Simulation summary

alpha-quartz GeO₂ (P3₁21), Hᵢ
functional: DFT-HSE06
remark: the host may rearrange around H_i(-1)
(1−/1+) level relative to the valence band maximum: 4.79 eV
(1−/1+) level's depth below the conduction band minimum: 0.68 eV

ordered In₀.₂Al₀.₈Sb (Imm2), (110) surface, In-terminated, with Sb beneath and, on the other side, Sb-terminated, with Al, Sb, Al, Sb and Al beneath
functional: r2SCAN+rVV10
average surface energy: 0.88 J/m2
mean direction-averaged surface stress (tensile positive): 1.3 N/m

Ni₀.₀₈₃Cu₀.₉₁₇Nb₂O₆ (Pbcn), chemically disordered alloy
functional: r2SCAN+U
volume per atom: 11.4 Å³ per atom

BaZnPF (P4/nmm), Er_Ba
functional: r2SCAN with HSE06 band edges
remark: further charges may be stable; 4f levels left out
(0/1+) level relative to the valence band maximum: 1.21 eV
donor ionization energy (0/1+): 0.01 eV

(V₀.₇₅Al₀.₂₅)₂O₃ (C2/c), chemically disordered alloy
functional: r2SCAN+U
volume per atom: 9.8 Å³ per atom

Mg3TeSe2 (Cc), F on Se's site, site 4a at 0.39 0.25 0.63, in the growth that favours it most
functional: r2SCAN+rVV10 with HSE06 band edges
formation energy E_f of the defect with charge +1 for a Fermi level at the top of the valence band: -0.47 eV
formation energy E_f of the defect with charge 0 for a Fermi level at the top of the valence band: 1.97 eV
formation energy E_f of the defect with charge -1 for a Fermi level at the top of the valence band: 4.56 eV
formation energy E_f of the defect with charge -2 for a Fermi level at the top of the valence band: 8.31 eV

CuInSiTe₄ (I-4), (110) surface, CuInTe₂-terminated, with Te beneath, from the bulk band edges
functional: DFT-HSE06
ionization potential (IP): 5.88 eV

Sr₆Pd₅O₁₅ (C2), V_O, 4c position, (x, y, z) = (0.14, 0.85, 0.85)
functional: DFT-HSE06
(0/1+) level relative to the valence band maximum: 0.69 eV
donor ionization energy (0/1+): 1.86 eV
acceptor ionization energy (1−/0): 1.53 eV
(1−/0) level's depth below the conduction band minimum: 1.02 eV

Fe₃AlSi₂ (P4/mmm), (100) surface, AlSi₂-terminated, with 3 Fe beneath
functional: DFT-r2SCAN
work function φ: 4.22 eV

Sr3P14 (P21/c), self-trapped electron
functional: DFT-r2SCAN
polaron stabilization energy: 0.25 eV
depth of the level below the bottom of the conduction band: 1.18 eV
structural distortion energy ΔE_dist: 0.93 eV
migration barrier: 0.25 eV

stibivanite-2O (VSb₂O₅), (001) surface, terminated by a half-occupied layer of O, with a half-occupied layer of Sb, a half-occupied layer of V, a half-occupied layer of O, a half-occupied layer of O, O, a half-occupied layer of O, a half-occupied layer of V, a half-occupied layer of Sb, 2 Sb, V, 2 O, a half-occupied layer of O and 4 O beneath
functional: r2SCAN+U
change in distance of the outermost O atoms from the slab midplane on relaxation: -0.07 angstrom

D022 VNi3 (I4/mmm), (001) surface, ending in VNi over 2 Ni
functional: DFT-r2SCAN
work function φ: 4.73 eV

zinc-blende Si₀.₅Ge₀.₅ (F-43m), Fᵢ-B_Si associate, long-range-ordered alloy
functional: DFT-HSE06
remark: B_Si–F_i can rearrange into a lower defect; B_Si(-1) can rearrange into a lower defect; F_i can rearrange into a lower defect
E_bind (B_Si¹⁻ + Fᵢ¹⁻ → (B_Si-Fᵢ)²⁻, > 0 is attractive): -0.52 eV

tungstenite (WS₂) (P6₃/mmc), Ti_W
functional: r2SCAN+rVV10 with HSE06 band edges
no. of unpaired electrons for defect charge 0: 0.00
no. of unpaired electrons for defect charge -1: 1
no. of unpaired electrons for defect charge -2: 0.00

Mg₂NbN₃ (C2/c), Nᵢ, at the defect's most favorable μ limit
functional: r2SCAN with HSE06 band edges
formation energy E_f of the defect with charge -1 for a Fermi level at the top of the valence band: 5.34 eV
formation energy E_f of the defect with charge -2 for a Fermi level at the top of the valence band: 8.58 eV
formation energy E_f of the defect with charge -3 for a Fermi level at the top of the valence band: 10.68 eV

LaY3O6 (C2), (20-1) surface, ending in YO3 over 2 La, from the bulk band edges
functional: DFT-r2SCAN
ionization potential (IP): 4.61 eV